* ScZrN (P-6m2), -1.5% biaxial strain in the (11-20) plane: HSEsol DOS within ~0.2 eV of EF 0.214 states/eV per atom, strain energy 6.668 meV atom⁻¹, average in-plane stress (tensile positive) -4.734 GPa
* HfSc2P2 (Immm): OFR2 DOS within ~0.2 eV of EF 0.601 states/eV per atom
* In2Al2N3As (Pm), -3% biaxial strain in the (001) plane: DFT (r2SCAN) DOS within ~0.2 eV of EF 0.117 states/eV per atom, strain energy 20.71 meV atom⁻¹, average in-plane stress (tensile positive) -7.351 GPa
* SrCaPtZn (F-43m): HISS+SOC DOS within ~0.2 eV of EF 0.588 states/eV per atom, avg. Fermi velocity vF 6.832 10⁵ m/s